First-principles data

We ran r2SCAN+SOC on Ta$_\text{Ti}$ in Ti$_2$RuAu [No. 123] (1 in every 16 substituted) and found that its density of states within about 0.4 eV of the Fermi energy is 0.770 states/eV per atom. When Mn$_\text{Ni}$ in B2 nickel monoaluminide (1 in every 16 substituted) is calculated with r2SCAN+rVV10, the density of states within about 0.4 eV of the Fermi energy is 0.481 states/eV per atom. We ran vdW-DF3-opt2 on Hf$_\text{Sc}$ in Sc$_3$C$_2$ [No. 167] (1 in every 18 substituted) (remark: doubtful: the cells may differ in a second way, such as a distortion that only some of them made, so their differences needn't come from the stated change) and found that its density of states within about 0.4 eV of the Fermi energy is 0.641 states/eV per atom. We ran HSEsol on neutral V$_\text{Au}$ (site 2 of 3) in HfAu$_5$ [No. 12] (simulation box of 36 atoms) and found that its density of states within about 0.4 eV of the Fermi energy is 0.354 states/eV per atom. When V$_4$InC$_2$Sb [No. 187] is calculated with LDA, the density of states within about 0.4 eV of the Fermi energy is 0.795 states/eV per atom. We ran r2SCAN on C$_\text{N}$ (site 5 of 7) in Hf$_5$ZrVN$_7$ [No. 160] (x_C = 4.76%) and found that its density of states within about 0.4 eV of the Fermi energy is 0.350 states/eV per atom, its spin polarisation near the Fermi level is 22.36 % and its maximum atom-resolved spin moment is 1.818 μ_B. We ran HSE06 on Ti$_2$Ru$_3$Ni$_2$Al$_3$ [No. 99] and found that its density of states within about 0.4 eV of the Fermi energy is 0.214 states/eV per atom. When Pt3Si [Pnma] is calculated with BEEF-vdW, the density of states within about 0.4 eV of the Fermi energy is 0.314 states/eV per atom. When Zr substituting for Nb in NbVMo6 [P4/mmm] (1 in 4) is calculated with r2SCAN+SOC, the density of states within about 0.4 eV of the Fermi energy is 0.545 states/eV per atom. We ran PBEsol on Sb substituting for Ir in IrCuAl2 [Cmme] (1 in 8) and found that its density of states within about 0.4 eV of the Fermi energy is 0.295 states/eV per atom. We ran MS-PBEl on La$_2$Ni$_3$Zn$_5$ [No. 115] and found that its density of states within about 0.4 eV of the Fermi energy is 0.663 states/eV per atom. We ran LDA on Si$_6$C [No. 119] and found that its density of states within about 0.4 eV of the Fermi energy is 0.057 states/eV per atom.